According to PET-OMat-S+D3(BJ) (machine-learned potential), a Nb_Ti center in trigonal ordered Hf₀.₅Ti₀.₅S₂ in P3̄m1, #164 (site fraction 1/4) has a ΔE_sub of 0.96 eV. According to PET-OMat-S (machine-learned potential), a Si_Ga center (site 5 of 5) in triclinic Al1 Ga5 Sb6 in P1, #1 (site fraction 1/10) has a ΔE_sub of 1.03 eV. According to PBE, a Bi_Mg center (site 2 of 2) in tetragonal Mg2 N4 Si1 Sn1 in I4̄, #82 (site fraction 1/8) has a ΔE_sub of 5.24 eV. At the PBE+D3(BJ) level, a Br_Se center (site 1 of 3) in trigonal ordered MoSe₁.₅Te₀.₅ in P3m1, #156 (biaxial ε∥ = -3% on (0001), doping level 1/12) shows a ΔE_sub of 0.99 eV. According to rev-vdW-DF2, a Sc_Zr center in MgZn2-type ZrOs₂ (site fraction 1/12) (remark: doubtful: it includes the strain energy of another functional's geometry) has a ΔE_sub of 0.06 eV. At the MACE-MPA-0 (machine-learned potential) level, Bi substituting for Zn in InGaZnO4 in R3m (1 in 4) shows a ΔE_sub of 1.92 eV. At the SevenNet-l3i5 (machine-learned potential) level, a C_N center (site 4 of 4) in monoclinic Hf1 N3 Ti2 in P2/m, #10 (site fraction 1/12) shows a ΔE_sub of 1.52 eV. At the PET-OMat-S (machine-learned potential) level, a Mn_Ru center in rhombohedral Al4 Co1 Ni1 Ru2 in R3̄m, #166 (site fraction 1/8) shows a ΔE_sub of 1.20 eV. At the LDA level, an Au_Mn center in manganosite (manganese(II) oxide) (site fraction 1/16) (remark: not the ground state; doubtful: it includes the strain energy of another functional's geometry) shows a ΔE_sub of 2.53 eV. According to MACE-MPA-0 (machine-learned potential), Cu substituting for Ru in CoRu in P4/mmm (1 in 16) has a ΔE_sub of 0.06 eV. According to LDA, Ni substituting for Cu in CuS2 in Pa-3 (1 in 8) (remark: doubtful: it includes the strain energy of another functional's geometry) has a ΔE_sub of -0.73 eV. According to PBEsol, a Si_Al center in trigonal Al1 As1 Ga2 P2 in P3m1, #156 (site fraction 1/4) (remark: doubtful) has a ΔE_sub of 1.47 eV. According to PET-OMat-S (machine-learned potential), a Sn_Al center in trigonal ordered In₀.₅Al₀.₅N in P3m1, #156 (site fraction 1/9) has a ΔE_sub of 3.04 eV. According to PET-OMAD-S (machine-learned potential), a Nb_Zr center in trigonal N3 Ti2 Zr1 in P3̄m1, #164 (site fraction 1/4) has a ΔE_sub of 1.30 eV. According to LDA, a Sb_S center (site 3 of 3) in trigonal ordered MoS₀.₇₅Se₁.₂₅ in P3m1, #156 (site fraction 1/9) (remark: doubtful: it includes the strain energy of another functional's geometry) has a ΔE_sub of 2.29 eV. At the LAK level, a B_Ge center (site 3 of 4) in triclinic Ge2 Si1 in P1̄, #2 (site fraction 1/16) (remark: doubtful: it includes the strain energy of another functional's geometry) shows a ΔE_sub of 1.26 eV. According to PBEsol, a W_Mo center (site 2 of 2) in δ3-molybdenum mononitride (site fraction 1/16) has a ΔE_sub of 0.37 eV. According to PET-MAD-S 1.6 (machine-learned potential), a Ga_Si center in rhombohedral ordered CoSi₀.₂₅Ge₀.₇₅ in R3, #146 (site fraction 1/4) has a ΔE_sub of 0.33 eV. According to PET-OMat-S (machine-learned potential), a Ga_Ge center (next to 3 Ge and 1 Sn) in rhombohedral C1 Ge2 Sn1 in R3m, #160 (site fraction 1/14) has a ΔE_sub of 0.23 eV. According to MACE-MPA-0+D3(BJ) (machine-learned potential), O substituting for N (next to 3 In and 3 Sc) in Sc2InN3 in P-3m1 (1 in 12) has a ΔE_sub of -2.90 eV. According to PBE, a Ga_Si center in alpha-quartz silica in P3₂21, #154 (site fraction 1/9) has a ΔE_sub of 5.61 eV. At the PBE level, a Ga_Zn center in trigonal Cd2 S3 Zn1 in P3m1, #156 (site fraction 1/4) shows a ΔE_sub of 0.99 eV. At the MACE-MPA-0 (machine-learned potential) level, a P_S center (site 2 of 3) in trigonal Nb1 S3 Te1 W1 in P3m1, #156 (site fraction 1/12) (remark: doubtful: it includes the strain energy of another functional's geometry) shows a ΔE_sub of 1.19 eV. According to MACE-MPA-0 (machine-learned potential), vanadium incorporated on the Ti sublattice in orthorhombic ordered Hf₀.₅Ti₀.₅Si in Pmc2₁, #26 (site fraction 1/8) has a ΔE_sub of 0.88 eV.